{"compound": "tetragonal thallium indium selenide", "space_group": "I4/mcm", "method": "HSE06", "formation energy per atom [eV/atom]": -0.24}
{"compound": "tetragonal ordered Mg0.75Hg0.25Te", "space_group": "I-42m", "method": "r2SCAN+rVV10", "formation energy per atom [eV/atom]": -0.80}